r2SCAN predicts that K6MgO4 (P63mc) has a net moment of 0.00 μB/atom.
r2SCAN predicts that As1 Ni1 Te1 (#198) has a net moment of 0.00 μB/atom.
r2SCAN predicts that intermetallic CaIn2Pb4 (#2) has a net moment of 0.00 μB/atom.
r2SCAN gives intermetallic Ti15Ga5Sn4 (#46) (remark: the magnetic order is undecided) a net moment of 0.00 μB/atom.
r²SCAN+rVV10 gives magnesium tin sulfide (Mg2SnS4) (#65) a net moment of 0.00 μB/atom.
r2SCAN predicts that lanthanum nickel oxide (La2NiO4) (#138) has a net moment of 0.00 μB/atom.
r2SCAN predicts that Si16BC14N (I-42m) has a net moment of 0.00 μB/atom.
r2SCAN predicts that sodium lithium copper arsenide (NaLi4CuAs2) (#160) has a net moment of 0.00 μB/atom.
r²SCAN+U+rVV10 gives V2Si2O8(OH)2·H2O (#2) a net moment of 0.00 μB/atom.
r²SCAN+U predicts that titanium tantalum oxide (Ti2Ta2O9) (#65) has a net moment of 0.00 μB/atom.
r2SCAN gives intermetallic TiTaMo (#8) a net moment of 0.00 μB/atom.
r2SCAN predicts that beryllium scandium nitride (Be3ScN3) (#194) has a net moment of 0.00 μB/atom.
vdW-DF3-opt2 gives F3 Nb2 S4 Si1 (#160) a net moment of 0.00 μB/atom.
r2SCAN gives gadolinium copper chromium oxide (Gd4CuCr6O24) (#1) (remark: the magnetic order is undecided) a net moment of 0.83 μB/atom.
r2SCAN predicts that AcSn3 (R-3m) has a net moment of 0.00 μB/atom.
HSE06 gives magnesium scandium tantalum oxide (Mg2ScTaO6) (#146) a net moment of 0.00 μB/atom.
r2SCAN predicts that Po1 Se3 Zn4 (#121) has a net moment of 0.00 μB/atom.
r²SCAN+rVV10 predicts that Ag2 Be1 S3 Se1 Si1 (#7) has a net moment of 0.00 μB/atom.
r²SCANh gives Hg1 S2 Se2 W2 (#164) a net moment of 0.00 μB/atom.
r²SCAN+U+rVV10 gives lead manganese oxide (Pb2Mn3O8) (#166) a net moment of 0.69 μB/atom.
HSE06+D3 predicts that RaS (Cmcm) has a net moment of 0.00 μB/atom.
r2SCAN gives Ba2 Br2 Ca1 O2 (#139) a net moment of 0.00 μB/atom.
r²SCAN+rVV10 gives orthorhombic copper germanate a net moment of 0.00 μB/atom.
r²SCAN+rVV10 predicts that potassium scandium sulfide (K7Sc15S18) (#157) (remark: the magnetic order is undecided) has a net moment of 0.01 μB/atom.
r2SCAN predicts that Be49 C17 N10 (#216) has a net moment of 0.00 μB/atom.
r²SCAN+rVV10 gives ordered PdTe1.5S0.5 (#194) a net moment of 0.00 μB/atom.
r2SCAN predicts that scandium titanium arsenide (Sc3TiAs4) (#65) has a net moment of 0.00 μB/atom.
r²SCAN+rVV10 predicts that titanium tin osmium oxide (Ti3Sn4OsO16) (#47) has a net moment of 0.00 μB/atom.
r2SCAN predicts that Heusler Ni2FeAl has a net moment of 0.94 μB/atom.
r²SCANh predicts that rock-salt CdS (Fm-3m) has a net moment of 0.00 μB/atom.
r²SCAN+rVV10 predicts that KBa4C12H8 (#156) has a net moment of 0.00 μB/atom.
r2SCAN gives sodium lanthanum titanate (NaLaTi2O6) (#146) a net moment of 0.00 μB/atom.